## AgBaF5 (space group P-1)
r2SCAN results
a-axis length: 4.356 angstrom
cell length b: 6.838 angstrom
c-axis length: 7.679 angstrom
density: 5.130 g/cm3
mean nearest-neighbour distance: 2.114 angstrom
shortest nearest-neighbor distance: 1.915 angstrom

## AlInCd3O6 (space group R3m)
r2SCAN results
a-axis length: 3.407 angstrom
c-axis length: 44.82 angstrom

## La5Mg6Sr, (001)-oriented slab, around 8 Å thick, {110} surface in the parent cubic setting
PBEsol results
a-axis length: 5.565 angstrom
cell length b: 7.892 angstrom
mean nearest-neighbour distance: 3.356 angstrom
vertical distance between the top and bottom atoms: 5.554 angstrom

## Sr4RuMnO8 (space group Cmmm), S substituting for O (next to 1 Mn), 1 in 16
r2SCAN results
remark: not the ground state
a-axis length: 5.559 angstrom
cell length b: 12.72 angstrom
c-axis length: 5.554 angstrom
d_avg (doped site to nearest atom): 2.315 angstrom
lattice volume change on a per-atom basis: 4.132 %

## Ga4As3Sb (space group Pmm2)
r2SCAN results
a-axis length: 4.090 angstrom
cell length b: 8.185 angstrom
c-axis length: 5.780 angstrom

## Hf4Y3LaO14 (space group R-3m)
r2SCAN results
a-axis length: 7.439 angstrom
c-axis length: 18.20 angstrom
density: 7.674 g/cm3
mean nearest-neighbour distance: 2.119 angstrom
average nearest-neighbor distance around Hf (CN = 6): 2.064 angstrom

## Cu4U2As5 (space group I4/mmm)
PBEsol results
a-axis length: 3.938 angstrom
c-axis length: 23.82 angstrom
density: 9.933 g/cm3
mean nearest-neighbour distance: 2.584 angstrom
shortest nearest-neighbor distance: 2.405 angstrom

## Co2Nb (space group Fd-3m), ruthenium on the niobium site, 1 of 8 replaced
PBEsol results
a-axis length: 6.624 angstrom
average distance from the dopant site to its 16 nearest neighbors: 2.743 angstrom
lattice volume change on a per-atom basis: -0.967 %

## VSr2N3 (space group C2/c), tantalum on the vanadium site, 1 of 4 replaced
r2SCAN results
a-axis length: 5.777 angstrom
cell length b: 11.06 angstrom
c-axis length: 12.37 angstrom
average distance from the dopant site to its 4 nearest neighbors: 1.931 angstrom
lattice volume change on a per-atom basis: 2.547 %

## wakefieldite (VYO4), iridium on the vanadium site, doped with 16.7% iridium
HSE06 results
a-axis length: 7.136 angstrom
c-axis length: 6.325 angstrom
average distance from the dopant site to its 4 nearest neighbors: 1.827 angstrom
lattice volume change on a per-atom basis: 1.358 %

## Ni4Co (space group R-3m)
r2SCAN results
a-axis length: 2.456 angstrom
c-axis length: 30.30 angstrom
density: 9.245 g/cm3
mean nearest-neighbour distance: 2.456 angstrom
shortest nearest-neighbor distance: 2.456 angstrom

## VInMgCl6 (space group P312)
r2SCAN results
a-axis length: 6.391 angstrom